{"compound": "Ga₂In₂SSe₃", "space_group": "P3m1", "system": "As substituting for S (As_S), 1/4 substitution", "method": "PBE+D3(BJ)", "remark": "doubtful", "substitutional energy [eV]": 1.32}
{"compound": "CuPt-ordered Ga₀.₅Al₀.₅As", "system": "neutral vacant As site (Va_As) (next to 1 Al and 3 Ga), cell size N_atoms = 28", "method": "GGA-PBE", "computed maximum bandgap in the neighbourhood of the Fermi energy [eV]": 0.769, "computed occupied-unoccupied gap [eV]": 0.000}
{"compound": "CdPbSe2", "space_group": "P4/mmm", "method": "optB88-vdW", "computed band gap Eg [eV]": 0.00}
{"compound": "TaZrC₂", "space_group": "R-3m", "method": "GGA-PBEsol", "average volume per atom [A^3/atom]": 11.7}